Relaxed structures from a DFT study of an ordered monolayer of the carboxylic acid C8H8O2 (R-COOH → RCOO* + ½ H2, R = benzyl) on bare Cu(100)

They can include metastable forms, forms that only their symmetry keeps from distorting, and reference structures, such as a clean host or a free molecule. Many lattices were held, and may come from another functional. Learned potentials proposed many of the starting structures, and made any amorphous part.

A slab (16 C, 24 Cu, 14 H and 4 O atoms), relaxed in rev-vdW-DF2 with the first 12 atoms held:
58
Lattice="5.035 0 0 0 7.5525 0 0 0 30" pbc="T T F"
Cu 1.259 1.259 1
Cu 3.776 1.259 1
Cu 1.259 3.776 1
Cu 3.776 3.776 1
Cu 1.259 6.294 1
Cu 3.776 6.294 1
Cu 0 0 2.78
Cu 2.518 0 2.78
Cu 0 2.518 2.78
Cu 2.518 2.518 2.78
Cu 0 5.035 2.78
Cu 2.518 5.035 2.78
Cu 3.795 1.26 4.649
Cu 1.275 3.755 4.618
Cu 3.791 3.751 4.633
Cu 1.245 6.321 4.605
Cu 3.755 6.31 4.597
Cu 1.253 1.254 4.665
Cu 5.033 5.032 6.309
Cu 2.474 0.013 6.445
Cu 2.606 2.538 6.437
Cu 2.483 4.996 6.389
Cu 4.988 0.03 6.468
Cu 0.089 2.586 6.577
O 2.561 6.267 8.055
O 2.568 1.947 8.291
O 4.736 6.809 8.322
O 0.35 2.283 8.558
C 3.71 6.136 8.646
C 1.475 1.848 8.959
H 3.232 4.197 9.349
H 4.89 4.736 9.698
C 3.835 5.052 9.696
H 1.111 0.068 9.938
C 1.595 1.025 10.226
H 2.662 0.8 10.37
H 4.314 2.536 10.735
H 1.568 4.306 11.043
C 3.419 5.421 11.106
C 1.012 1.521 11.526
H 0.162 6.575 11.513
C 4.867 2.263 11.637
C 2.246 4.903 11.661
C 4.276 6.164 11.926
H 2.605 0.58 12.614
C 1.686 1.155 12.698
C 4.398 2.639 12.898
H 3.484 3.221 12.976
C 1.968 5.067 13.021
C 4.005 6.327 13.284
H 1.068 4.617 13.437
C 2.855 5.764 13.84
H 4.703 6.895 13.903
C 1.211 1.518 13.957
C 0.04 2.267 14.061
H 1.767 1.219 14.85
H 2.647 5.872 14.908
H 4.687 2.57 15.038

A slab (16 C, 24 Cu, 14 H and 4 O atoms), relaxed in rev-vdW-DF2 with the first 12 atoms held:
58
Lattice="5.035 0 0 0 7.5525 0 0 0 30" pbc="T T F"
Cu 1.259 1.259 1
Cu 3.776 1.259 1
Cu 1.259 3.776 1
Cu 3.776 3.776 1
Cu 1.259 6.294 1
Cu 3.776 6.294 1
Cu 0 0 2.78
Cu 2.518 0 2.78
Cu 0 2.518 2.78
Cu 2.518 2.518 2.78
Cu 0 5.035 2.78
Cu 2.518 5.035 2.78
Cu 1.278 1.277 4.637
Cu 1.242 3.754 4.637
Cu 3.781 3.76 4.613
Cu 1.25 6.299 4.594
Cu 3.777 6.312 4.626
Cu 3.771 1.255 4.658
Cu 2.508 5.031 6.313
Cu 5.02 0.003 6.432
Cu 0.019 2.495 6.43
Cu 4.993 5.029 6.429
Cu 2.532 2.553 6.543
Cu 2.539 7.544 6.452
O 1.244 7.353 8.09
O 4.929 2.316 8.363
O 0.193 5.383 8.378
O 2.801 3.07 8.481
C 1.013 6.271 8.762
C 3.959 2.865 8.986
H 2.153 4.99 9.969
C 1.795 6.032 10.028
H 2.673 6.698 10.016
H 4.166 4.478 10.298
C 4.284 3.382 10.37
H 0.325 3.224 10.532
H 4.485 7.45 10.509
H 1.928 1.834 10.558
C 1.035 6.225 11.323
C 4.889 6.964 11.405
C 2.335 2.159 11.523
C 3.516 2.9 11.572
H 2.489 5.097 12.449
C 1.575 5.689 12.499
C 4.251 7.141 12.636
H 3.333 0.168 12.688
H 0.752 1.267 12.673
C 1.675 1.834 12.713
C 4.024 3.278 12.824
H 4.944 3.859 12.861
C 0.968 5.906 13.735
C 4.807 6.621 13.805
C 2.182 2.218 13.953
C 3.375 2.939 14.008
H 1.424 5.488 14.637
H 4.305 6.783 14.763
H 1.645 1.948 14.867
H 3.801 3.248 14.967

A slab (16 C, 24 Cu, 14 H and 4 O atoms), relaxed in rev-vdW-DF2 with the first 12 atoms held:
58
Lattice="5.035 0 0 0 7.5525 0 0 0 30" pbc="T T F"
Cu 1.259 1.259 1
Cu 3.776 1.259 1
Cu 1.259 3.776 1
Cu 3.776 3.776 1
Cu 1.259 6.294 1
Cu 3.776 6.294 1
Cu 0 0 2.78
Cu 2.518 0 2.78
Cu 0 2.518 2.78
Cu 2.518 2.518 2.78
Cu 0 5.035 2.78
Cu 2.518 5.035 2.78
Cu 3.79 1.286 4.62
Cu 1.274 3.749 4.62
Cu 1.251 6.311 4.593
Cu 3.769 6.276 4.594
Cu 1.256 1.277 4.669
Cu 3.776 3.758 4.669
Cu 0.003 0.075 6.407
Cu 2.523 4.96 6.406
Cu 5.002 5.11 6.373
Cu 2.482 7.477 6.372
Cu 2.567 2.414 6.541
Cu 0.05 2.621 6.542
O 1.172 5.236 8.017
O 3.683 7.352 8.019
O 2.895 1.844 8.524
O 0.382 3.193 8.526
C 3.582 0.828 8.815
C 1.071 4.208 8.816
H 0.049 1.653 10.024
H 2.58 3.389 10.023
H 2.541 5.164 9.99
H 0.021 7.431 9.988
C 4.419 0.775 10.072
C 1.91 4.263 10.072
H 4.525 5.445 10.741
H 1.995 7.147 10.749
C 3.703 0.747 11.4
C 1.191 4.285 11.398
C 2.505 0.055 11.601
C 5.028 4.979 11.594
H 0.216 1.893 12.361
H 2.732 3.133 12.362
C 4.33 1.331 12.508
C 1.811 3.696 12.506
C 4.487 5.109 12.874
C 1.971 7.473 12.884
H 3.565 5.669 13.014
H 1.05 6.913 13.028
C 3.806 1.188 13.793
C 1.281 3.835 13.789
C 2.623 0.476 13.986
C 0.097 4.547 13.977
H 4.329 1.644 14.639
H 1.798 3.376 14.636
H 2.201 0.353 14.987
H 4.703 4.665 14.977

A slab (16 C, 28 Cu, 14 H and 4 O atoms), relaxed in rev-vdW-DF2 with the first 14 atoms held:
62
Lattice="-7.5525 2.5175 0 -2.5175 -5.035 0 0 0 30" pbc="T T F"
Cu -3.776 -3.776 1
Cu -8.811 -1.259 1
Cu -6.294 -1.259 1
Cu -3.776 -1.259 1
Cu -1.259 -1.259 1
Cu -6.294 1.259 1
Cu -3.776 1.259 1
Cu -7.553 -2.517 2.78
Cu -5.035 -2.518 2.78
Cu -2.518 -2.518 2.78
Cu -7.553 0 2.78
Cu -5.035 0 2.78
Cu -2.518 0 2.78
Cu 0 0 2.78
Cu -8.846 -1.258 4.617
Cu -6.258 -1.271 4.61
Cu -1.277 -1.246 4.619
Cu -6.283 1.243 4.626
Cu -3.789 -3.738 4.673
Cu -3.771 -1.255 4.685
Cu -3.755 1.235 4.659
Cu -7.53 -0.049 6.328
Cu -7.572 -2.489 6.362
Cu -7.504 2.48 6.431
Cu -5.095 -2.478 6.506
Cu -2.51 -2.541 6.509
Cu -2.533 0.014 6.476
Cu -5.065 0.077 6.536
O -1.273 -0.146 8.074
O -1.838 -2.31 8.416
O -4.974 -2.36 8.459
O -4.764 -0.102 8.487
C -1.169 -1.273 8.711
C -4.755 -1.251 9.051
H -6.965 1.968 9.673
H -7.235 0.199 9.818
C -7.722 1.186 9.848
H -6.573 -3.023 10.025
C -4.42 -1.303 10.528
H -3.571 -2.004 10.624
H -4.049 -0.318 10.844
H -3.419 -4.018 11.002
C -6.544 -2.649 11.053
C -0.84 -1.128 11.19
C -5.537 -1.758 11.449
C -1.14 0.163 11.641
H -8.47 -0.717 11.652
H -5.751 1.241 11.669
C -7.491 -3.094 11.98
C -1.153 -2.225 11.998
C -5.516 -1.317 12.782
C -1.724 0.354 12.893
H -4.733 -0.625 13.1
H -4.472 -3.671 13.236
C -7.453 -2.666 13.308
C -1.739 -2.036 13.251
C -6.461 -1.767 13.705
C -2.019 -0.746 13.704
H -1.969 -2.905 13.873
H -8.203 -3.024 14.019
H -6.423 -1.407 14.737
H -2.472 -0.593 14.687

A slab (16 C, 28 Cu, 14 H and 4 O atoms), relaxed in rev-vdW-DF2 with the first 14 atoms held:
62
Lattice="-7.5525 2.5175 0 -2.5175 -5.035 0 0 0 30" pbc="T T F"
Cu -3.776 -3.776 1
Cu -8.811 -1.259 1
Cu -6.294 -1.259 1
Cu -3.776 -1.259 1
Cu -1.259 -1.259 1
Cu -6.294 1.259 1
Cu -3.776 1.259 1
Cu -7.553 -2.517 2.78
Cu -5.035 -2.518 2.78
Cu -2.518 -2.518 2.78
Cu -7.553 0 2.78
Cu -5.035 0 2.78
Cu -2.518 0 2.78
Cu 0 0 2.78
Cu -8.847 -1.257 4.619
Cu -6.26 -1.27 4.612
Cu -1.278 -1.247 4.62
Cu -6.283 1.241 4.629
Cu -3.79 -3.737 4.676
Cu -3.773 -1.255 4.688
Cu -3.757 1.235 4.66
Cu -7.531 -0.05 6.334
Cu -7.574 -2.489 6.365
Cu -7.503 2.478 6.432
Cu -5.096 -2.478 6.508
Cu -2.508 -2.543 6.519
Cu -2.538 0.011 6.475
Cu -5.067 0.078 6.544
O -1.278 -0.138 8.069
O -1.833 -2.302 8.428
O -4.981 -2.368 8.461
O -4.763 -0.111 8.496
C -1.172 -1.258 8.717
C -4.76 -1.262 9.057
H -7.002 2.036 9.697
H -7.205 0.257 9.819
C -7.73 1.225 9.859
H -6.583 -3.045 10.016
C -4.435 -1.321 10.536
H -3.585 -2.022 10.632
H -4.067 -0.338 10.86
C -6.561 -2.672 11.045
H -3.467 -4.018 11.056
C -0.862 -1.129 11.199
C -5.557 -1.781 11.449
H -8.469 -0.73 11.616
H -5.772 1.218 11.647
C -1.183 0.147 11.675
C -7.516 -3.117 11.965
C -1.168 -2.248 11.981
C -5.547 -1.342 12.784
C -1.784 0.305 12.924
H -4.767 -0.65 13.108
C -1.77 -2.093 13.231
H -4.548 -3.73 13.285
C -7.488 -2.69 13.293
C -6.5 -1.792 13.699
C -2.073 -0.816 13.708
H -1.995 -2.977 13.832
H -8.245 -3.048 13.997
H -6.47 -1.432 14.731
H -2.537 -0.69 14.69

A slab (16 C, 28 Cu, 14 H and 4 O atoms), relaxed in rev-vdW-DF2 with the first 14 atoms held:
62
Lattice="-7.5525 2.5175 0 -2.5175 -5.035 0 0 0 30" pbc="T T F"
Cu -3.776 -3.776 1
Cu -8.811 -1.259 1
Cu -6.294 -1.259 1
Cu -3.776 -1.259 1
Cu -1.259 -1.259 1
Cu -6.294 1.259 1
Cu -3.776 1.259 1
Cu -7.553 -2.517 2.78
Cu -5.035 -2.518 2.78
Cu -2.518 -2.518 2.78
Cu -7.553 0 2.78
Cu -5.035 0 2.78
Cu -2.518 0 2.78
Cu 0 0 2.78
Cu -8.826 -1.265 4.649
Cu -6.307 -1.252 4.62
Cu -3.769 -1.254 4.613
Cu -1.251 -1.247 4.633
Cu -3.795 1.245 4.648
Cu -3.768 -3.804 4.661
Cu -6.276 1.277 4.657
Cu -5.037 -2.548 6.335
Cu -2.513 -2.53 6.447
Cu -7.572 0.019 6.367
Cu -2.508 -5.015 6.52
Cu -7.507 -2.464 6.511
Cu -5.07 0.007 6.466
Cu -2.523 0.025 6.481
O -2.724 -1.236 8.127
O -4.914 -0.711 8.332
O -7.588 -2.637 8.48
O -7.336 2.277 8.465
C -3.865 -1.295 8.743
C -8.708 -2.904 9.026
H -3.375 -3.056 9.817
C -3.941 -2.122 10.006
H -4.995 -2.391 10.183
H -1.806 -0.353 10.166
H -5.625 0.562 10.311
C -6.187 1.507 10.405
H -7.227 1.23 10.638
H -8.512 -0.76 10.675
C -2.26 -0.563 11.14
C -3.365 -1.421 11.226
C -8.148 -2.711 11.545
C -8.179 -1.312 11.562
H -3.366 -4.372 12.223
C -1.719 0.005 12.296
C -3.923 -1.688 12.483
H -4.805 -2.329 12.557
C -7.793 -0.612 12.708
H -7.834 0.477 12.718
H -5.131 0.558 12.672
C -5.175 1.648 12.685
C -2.265 -0.283 13.549
C -3.368 -1.134 13.639
C -7.31 -2.69 13.83
C -7.367 -1.296 13.847
H -1.829 0.157 14.45
H -3.815 -1.358 14.611
H -6.96 -3.243 14.706
H -7.073 -0.737 14.74

A slab (16 C, 32 Cu, 14 H and 4 O atoms), relaxed in rev-vdW-DF2 with the first 16 atoms held:
66
Lattice="-5.035 5.035 0 -5.035 -5.035 0 0 0 30" pbc="T T F"
Cu -3.776 -3.776 1
Cu -6.294 -1.259 1
Cu -3.776 -1.259 1
Cu -1.259 -1.259 1
Cu -6.294 1.259 1
Cu -3.776 1.259 1
Cu -1.259 1.259 1
Cu -3.776 3.776 1
Cu -5.035 -2.518 2.78
Cu -2.518 -2.518 2.78
Cu -7.553 0 2.78
Cu -5.035 0 2.78
Cu -2.518 0 2.78
Cu 0 0 2.78
Cu -5.035 2.518 2.78
Cu -2.518 2.518 2.78
Cu -8.81 -1.243 4.618
Cu -6.298 -1.246 4.613
Cu -3.776 -1.244 4.611
Cu -1.259 -1.25 4.604
Cu -8.792 1.236 4.648
Cu -6.305 1.247 4.64
Cu -3.768 1.239 4.646
Cu -1.271 1.249 4.63
Cu -5.005 -2.513 6.322
Cu -5.021 2.528 6.341
Cu -2.543 0 6.449
Cu -2.515 2.485 6.442
Cu -5.052 -4.999 6.481
Cu -7.575 0.011 6.484
Cu -5.051 0.049 6.498
Cu -7.533 2.503 6.459
O -7.399 -1.253 8.153
O -2.383 -1.11 8.196
O -5.294 -0.485 8.415
O -5.31 4.713 8.418
C -6.264 -1.222 8.774
C -1.321 -0.875 8.888
H -3.172 1.344 9.181
H -7.189 1.472 9.253
H -5.536 -3.06 9.437
C -6.004 -2.177 9.924
C -3.176 1.63 10.238
C -7.605 1.657 10.25
H -8.634 -0.225 10.296
C -1.282 -1.202 10.365
H -5.208 -1.741 10.547
H -5.008 0.576 10.623
H -5.295 3.471 10.575
C -7.176 -2.616 10.763
C -8.416 0.692 10.844
C -2.277 -2.181 10.915
H -1.37 -0.232 10.887
C -4.217 1.189 11.056
C -7.217 -2.274 12.121
C -8.949 0.911 12.118
C -2.829 -1.963 12.184
C -4.252 1.54 12.409
H -6.415 -1.659 12.539
H -9.576 0.149 12.588
H -2.615 -1.026 12.707
C -3.64 -2.929 12.785
C -3.231 2.33 12.939
H -5.079 1.204 13.04
H -4.059 -2.747 13.778
H -3.249 2.619 13.993

A slab (16 C, 32 Cu, 14 H and 4 O atoms), relaxed in rev-vdW-DF2 with the first 16 atoms held:
66
Lattice="5.035 0 0 0 10.07 0 0 0 30" pbc="T T F"
Cu 1.259 1.259 1
Cu 3.776 1.259 1
Cu 1.259 3.776 1
Cu 3.776 3.776 1
Cu 1.259 6.294 1
Cu 3.776 6.294 1
Cu 1.259 8.811 1
Cu 3.776 8.811 1
Cu 0 0 2.78
Cu 2.518 0 2.78
Cu 0 2.518 2.78
Cu 2.518 2.518 2.78
Cu 0 5.035 2.78
Cu 2.518 5.035 2.78
Cu 0 7.553 2.78
Cu 2.518 7.553 2.78
Cu 1.258 1.269 4.621
Cu 3.776 1.265 4.616
Cu 3.787 3.771 4.643
Cu 1.259 6.304 4.62
Cu 3.777 6.3 4.616
Cu 3.786 8.806 4.643
Cu 1.247 3.762 4.655
Cu 1.246 8.797 4.654
Cu 0.022 2.559 6.443
Cu 2.498 5.018 6.353
Cu 0.022 7.594 6.443
Cu 2.495 10.053 6.351
Cu 5.016 0.011 6.472
Cu 2.531 2.528 6.482
Cu 5.018 5.045 6.471
Cu 2.531 7.564 6.48
O 4.933 1.455 8.168
O 4.935 6.485 8.167
O 2.766 2.056 8.408
O 2.766 7.08 8.403
C 3.866 1.64 8.876
C 3.867 6.67 8.874
H 2.596 4.4 9.146
H 2.599 9.437 9.145
H 0.965 2.887 10.129
H 0.967 7.922 10.126
C 2.298 4.552 10.188
C 2.3 9.588 10.188
C 3.967 1.401 10.368
C 3.966 6.434 10.366
H 4.954 0.964 10.589
H 4.954 5.998 10.59
C 1.349 3.699 10.746
C 1.35 8.734 10.744
H 3.926 2.4 10.838
H 3.925 7.434 10.833
C 2.872 0.543 10.943
C 2.871 5.577 10.942
C 0.944 3.873 12.071
C 0.944 8.908 12.068
C 2.459 0.715 12.271
C 2.46 5.75 12.27
H 0.202 3.205 12.516
H 0.201 8.241 12.513
C 1.498 4.907 12.831
C 1.497 9.941 12.83
H 2.889 1.525 12.867
H 2.89 6.56 12.866
H 1.177 0.021 13.864
H 1.179 5.058 13.865

A slab (16 C, 32 Cu, 14 H and 4 O atoms), relaxed in rev-vdW-DF2 with the first 16 atoms held:
66
Lattice="-5.035 5.035 0 -5.035 -5.035 0 0 0 30" pbc="T T F"
Cu -3.776 -3.776 1
Cu -6.294 -1.259 1
Cu -3.776 -1.259 1
Cu -1.259 -1.259 1
Cu -6.294 1.259 1
Cu -3.776 1.259 1
Cu -1.259 1.259 1
Cu -3.776 3.776 1
Cu -5.035 -2.518 2.78
Cu -2.518 -2.518 2.78
Cu -7.553 0 2.78
Cu -5.035 0 2.78
Cu -2.518 0 2.78
Cu 0 0 2.78
Cu -5.035 2.518 2.78
Cu -2.518 2.518 2.78
Cu -6.286 -3.77 4.601
Cu -3.77 -1.251 4.6
Cu -6.302 -1.241 4.61
Cu -8.784 1.219 4.646
Cu -6.294 1.241 4.648
Cu -3.816 1.286 4.645
Cu -6.276 3.768 4.61
Cu -3.794 3.776 4.649
Cu -4.999 -2.528 6.32
Cu -2.529 0.034 6.319
Cu -2.54 -2.502 6.433
Cu -2.501 2.494 6.433
Cu -5.056 -4.996 6.502
Cu -7.564 0.015 6.477
Cu -4.997 -0.018 6.498
Cu -5.019 2.508 6.476
O -7.418 -1.167 8.154
O -6.206 2.649 8.152
O -5.259 -0.56 8.418
O -0.561 -0.229 8.423
C -6.295 -1.198 8.796
C -6.235 3.77 8.798
H -8.076 1.438 9.132
H -3.59 1.996 9.132
H -5.628 -3.018 9.531
H -3.024 -0.605 9.53
C -6.118 -2.124 9.978
C -2.128 -1.09 9.978
C -8.092 1.569 10.217
C -3.457 1.978 10.217
H -5.351 -1.68 10.632
H -8.954 -0.373 10.55
H -1.688 -0.322 10.633
H -5.398 1.115 10.553
C -7.3 -2.589 10.788
C -2.589 -2.274 10.789
C -8.594 0.544 11.019
C -4.48 1.474 11.021
C -7.157 -2.65 12.182
C -2.648 -2.134 12.183
C -8.645 0.692 12.408
C -4.329 1.421 12.41
H -6.225 -2.299 12.637
H -2.297 -1.203 12.639
H -9.038 -0.117 13.029
H -5.137 1.026 13.031
C -8.19 1.878 12.988
C -3.142 1.876 12.988
H -3.192 -3.024 14.072
H -3.007 1.837 14.072
